First-principles data

Within r2SCAN+rVV10, the reaction Ge-O-H* + Hf(NMe2)4 → Ge-O-Hf(NMe2)3* + HNMe2 (next cycle's ligand exchange; following O-H* + GeCl4 → O-GeCl3* + HCl and then O-GeCl3* + H2O → O-GeCl2(OH)* + HCl and then O-GeCl2(OH)* + H2O → O-GeCl(OH)2* + HCl and then O-GeCl(OH)2* + H2O → O-Ge(OH)3* + HCl; the grafted Ge is bonded to one O of the surface) on OH-terminated α-cristobalite SiO2(101), 4.9 single SiOH/nm² (1.63 nm² cell) is found to have a transition-state interatomic distance of the H–N bond made in the reaction of 1.30 angstrom, a transition-state interatomic distance of the Hf–O bond made in the reaction of 2.27 angstrom, a TS bond length of the O–H bond that is cleaved of 1.21 angstrom, a TS bond length of the Hf–N bond that is cleaved of 2.19 angstrom and a lower bound on the imaginary frequency of the transition state of 648 cm^-1.
Within r2SCAN+rVV10, the reaction NH2* + BuCCH → C6H9* + NH3 (BuCCH = 1-hexyne) on amorphous Si3N4 surface with 4.3 NH2 nm⁻² and 4.3 NH nm⁻² (1.16 nm² cell) (remark: one patch of a glass that a learned potential made; the slab has a lower form) is found to have a d_TS(H–N) of the bond formed in the reaction of 1.04 angstrom, a d_TS(Si–C) of the bond formed in the reaction of 2.68 angstrom, a d_TS(C–H) of the bond cleaved in the reaction of 1.97 angstrom and a lower bound on the imaginary frequency of the transition state of 215 cm^-1.
The reaction O-H* + Ta(NtBu)(NEt2)3 → O-Ta(NtBu)(NEt2)2* + HNEt2 (first ligand exchange) on hydroxylated HfO2 (monoclinic) (-111), 2.3 terminal + 2.3 bridging OH/nm^2 (1.31 nm² cell) was studied in r2SCAN+rVV10, where its transition-state interatomic distance of the H–N bond made in the reaction equals 1.39 angstrom, its transition-state interatomic distance of the Ta–O bond made in the reaction equals 2.35 angstrom, its TS bond length of the O–H bond that is cleaved equals 1.13 angstrom, its TS bond length of the Ta–N bond that is cleaved equals 2.15 angstrom and its lower bound on the imaginary frequency of the transition state equals 199 cm^-1.
The reaction O-H* + SiH2(NEt2)2 → O-SiH2(NEt2)* + HNEt2 (first ligand exchange) on hydroxyl-covered α-Al2O3(0001) surface bearing 15.3 bridging OH groups nm⁻² (1.37 nm² cell) was studied in r2SCAN+rVV10, where its transition-state interatomic distance of the H–N bond made in the reaction equals 1.91 angstrom, its transition-state interatomic distance of the Si–O bond made in the reaction equals 1.81 angstrom, its TS bond length of the O–H bond that is cleaved equals 0.99 angstrom, its TS bond length of the Si–N bond that is cleaved equals 1.82 angstrom and its lower bound on the imaginary frequency of the transition state equals 998 cm^-1.